Simulation summary

crystal  symmetry  case  functional  remark  result
quartz (SiO2)  P3_221  S_O-F_i, charge 0, spin 1/2, about C1 symmetry, nucleus: O with 2 Si at 1.60 to 1.61 Å, 2.65 Å from the atom with the most spin  HSE06 hybrid DFT  -  atomic p spin population ρp (PAW sphere) 0.044 electrons
HfSiO4  I41/amd  N on O's site, net spin 1 μB at charge +2 and 0 μB at charge +1, in a metastable form at charge +2  DD-r2SCAN  one charge is never the lowest (negative U); the same atoms are lower as another defect; the spin is unsure; such values missed their lab check  FWHM at 0 K of the luminescence from electron capture by a centre of charge +2 0.64 eV
amorphous In-Ga-O with In:Ga = 1:2  -  O atom (bonded to 2 In and 1 Ga; 2.69 Å from the defect) at interstitial H (charge +1; as a hydroxyl; nearest metals Ga at 2.2 Å, Ga at 2.4 Å, Ga at 2.5 Å, In at 2.9 Å and Ga at 3.3 Å)  r2SCAN meta-GGA  not checked against measurements; a learned potential made the glass; without the cell's charged background, about 0.2 eV higher per unit of positive charge; with the core hole its sign may differ  initial-state contribution to the O 1s binding energy shift from the average over O atoms in the defect-free film 0.41 eV; O 1s BE shift (initial state only, same atom, defective minus pristine) 0.14 eV
H-terminated Si(100)-(2×1) (one H per dimer atom)  -  etch step (*Si)2(*SiH)SiF + HF(g) → (*Si)(*SiH)SiF2 + *SiH (HF breaking the Si-Si back bond; doped with P; P in place of a subsurface Si, two bonds from the site), in-plane cell area of 1.18 nm²  HSE06-D3(BJ)//r2SCAN+rVV10  not checked against measurements; a state is metallic, and so sensitive to the k-mesh; its electronic state is in doubt  initial-state adsorption energy Ead (negative for binding) -0.34 eV; net energy change from non-interacting reactants to product at the preferred site among those tested -0.65 eV
4H-SiC  P63mc  interstitial Au, 4H polytype, charge +1, on the Si site with 4 C at 1.89 to 1.90 Å, atom: Si with 4 C at 1.83 to 1.95 Å, 1 Au at 2.27 Å and 5 Si at 2.41 to 2.56 Å, part of the defect  r2SCAN ΔSCF  such values missed their lab check; the frozen core may make Si's shifts 10 to 20% too large  Si 2p BE shift referenced to the mean over Si sites in the pristine host 1.75 eV; initial-state contribution to the Si 2p core-level shift relative to the average over Si sites in the perfect crystal 1.96 eV; core-hole screening component of the Si 2p XPS chemical shift with respect to the mean over silicon sites in the defect-free crystal -0.21 eV
monoclinic ZrO2  P21/c  Sr on Zr's site next to a vacancy of O, charge 0, on the O site with 3 Zr at 2.05 to 2.16 Å  r2SCAN meta-GGA  such values missed their lab check, which had only other elements  initial-state chemical shift of the zirconium 3d binding energy for one atom 2.8 Å from the centre of the defect, referenced to the perfect lattice -0.15 eV; initial-state chemical shift of the zirconium 3d binding energy for one atom 3.0 Å from the centre of the defect, referenced to the perfect lattice 0.20 eV; initial-state chemical shift of the zirconium 3d binding energy for one atom 3.9 Å from the centre of the defect, referenced to the perfect lattice -0.17 eV
hexagonal La2O3  P-3m1  F on O's site next to N on O's site, charge 0, on the O site with 6 La at 2.73 Å and the O site with 4 La at 2.37 to 2.45 Å, atom: N with 4 La at 2.33 to 2.41 Å and 3 O at 2.97 to 2.99 Å, part of the defect  r2SCAN ΔSCF  such values missed their lab check  N 1s core-level shift with respect to N_O in the -1 charge state 0.14 eV; initial-state component of the N 1s XPS chemical shift, referenced to nitrogen substituting for oxygen in the -1 charge state 0.15 eV; final-state contribution to the N 1s core-level shift relative to N on the O site in charge state -1 -0.01 eV
Ge(001)-2x1:H  -  reaction GeH3SiH3(g) + H* → GeH3* + SiH4(g) (exchange with a surface group; the molecule's Ge atom gives one of its own H atoms to the leaving group, and takes the surface's) at a surface Ge atom, surface supercell of 2.56 nm²  r2SCAN+rVV10  not checked against measurements; the saddle covers only part of the step  transition-state energy relative to the adsorbed state 1.53 eV; ΔETS with reactants at infinite separation as reference 1.16 eV; ΔE‡_rev (adsorbed products) 1.77 eV; max(Ej − Ei) over all states i and later states j of the reaction path, including the desorbed state 1.53 eV
a-InGaZnO4 with OH coverage of 6.9 nm⁻²  -  C atom (bonded to 2 H, C and Zn; one of 2 alike) of intact adsorbed ZnEt2, surface coverage 0.43 nm⁻²  r2SCAN ΔSCF on r2SCAN+rVV10 geometries  not checked against measurements; one small patch, and a learned potential made the glass; the surface is metastable, as it has a lower form  C 1s BE shift from C bonded to 2 H, C and Zn in gaseous ZnEt2 -1.24 eV; initial-state contribution to the C 1s core-level shift relative to C bonded to 2 H, C and Zn in gas-phase ZnEt2 -0.14 eV; final-state (screening) part of the C 1s shift (relative to C bonded to 2 H, C and Zn in gaseous ZnEt2) -1.10 eV
gaseous Mo(PF3)3  -  name: tris(trifluorophosphine)molybdenum  binary-encounter-Bethe (BEB) theory on G0W0 levels//ωB97X-D3(BJ)  not checked against measurements  total electron impact ionisation cross-section at 70 eV 23.4 Å²; total electron impact ionisation cross-section at 100 eV 24.3 Å²; total electron impact ionisation cross-section at 200 eV 21.3 Å²; total electron impact ionisation cross-section at 500 eV 13.6 Å²; total electron impact ionisation cross-section at 1000 eV 8.58 Å²
reconstructed bare β-Si3N4(0001)  -  one impact of a neutral 5 eV O atom, incident along the normal, aimed at a point 0.1 Å from the highest Si atom, on a line that passes 0.10 Å from Si 0.6 Å below the top and 1.66 Å from N at the top, slab at 0 K, at the moment of the greatest force on the projectile  r2SCAN molecular dynamics  the total energy wasn't well conserved; one trajectory, not a mean  E_kin of the projectile 0.48 eV
two-Hf-backed O dangling-bond trap near the amorphous HfO2/single-layer MoS2 interface  -  1.2 Å into the amorphous HfO2 from interface 1, total charge 0, reaction: O-H → bare O + H on a nearby anion  RPBE + transition-state theory with a kT/h prefactor  one path at one site in one model; not checked against measurements  log10 kf (kf in s⁻¹, ZPE-corrected) at 125 °C 3.2; log10 kf (kf in s⁻¹, ZPE-corrected) at 400 °C 7.4
formation of [B(C4H4O6)(OH)2]⁻ from [B(C4H4O6)(OH)] and H2O in aqueous solution with release of H⁺  -  ligand, in any protonation state: L-tartrate  DLPNO-CCSD(T)/CBS//B3LYP-D4 plus ωB97M-V/SMD solvation with no outer waters and a literature proton hydration energy  the same calculation in ωB97M-V/SMD missed its lab check; the method's mean absolute error on like measurements is 4.4 log units  pK_a at 25 °C 1.8
Ru  P6_3/mmc  substitutional Ti-P pair (both on Ru sites), 3.75 Å pair in a 96-site cell, parent sites 3.79 Å apart, 4 host atoms common to both first shells  r2SCAN meta-GGA  -  change in relaxation volume upon pair formation 0.0 Å^3; maximum host-atom displacement 0.04 Å; partial charge on titanium from Bader analysis 1.43 e; nearest Ti–Ru separation 2.64 Å; offset Δr(Ti) from the lattice site 0.02 Å; partial charge on phosphorus from Bader analysis -0.35 e
beta-Ga2O3  C2/m  Li_Ga-Ti_Ga, charge +1, spin 1, on the Ga site with 4 O at a mean 1.84 Å and the Ga site with 6 O at a mean 2.00 Å, about C1 symmetry, nucleus: Li with 4 O at 1.84 to 1.95 Å, part of the defect, 1.93 Å from the atom with the most spin  r2SCAN on HSE06 geometries  -  ⁷Li isotropic hyperfine coupling constant -2.71 MHz; axial component b of the ⁷Li hyperfine tensor (A∥ = A_iso + 2b) -1.06 MHz; ⁷Li quadrupole coupling constant (QCC) 0.15 MHz; atomic spin population (Voronoi partitioning) -0.007 electrons
O6 Pb2 Ti1 Zr1  R3m  Co_Zr  r2SCAN with HSE06 band edges  less sure for a partly filled d or f shell; the host's gap is unsure; this method missed its lab check  (2-/3-) thermodynamic transition level above the valence band edge 3.13 eV; (2-/3-) thermodynamic transition level below the conduction band edge 0.75 eV